First-principles data

With ωB97X-D3(BJ), we obtain for gaseous CF3OCF3 (name: bis(trifluoromethyl) ether) a C–F bond length of 1.323 Å and a C–O bond length of 1.377 Å. Calculations on gaseous CF3NF2 (name: pentafluoromethylamine) with ωB97X-D3(BJ) yield a C–F bond length of 1.323 Å, an internuclear separation R(C–N) of 1.491 Å and a N–F bond length of 1.376 Å. Calculations on gaseous CF3CHO⁺ (doublet, cation of: trifluoroacetaldehyde) with ωB97X-D3(BJ) yield a C–F bond length of 1.291 Å, a C–C separation of 1.856 Å, a C–H bond length of 1.109 Å and a C–O bond length of 1.150 Å.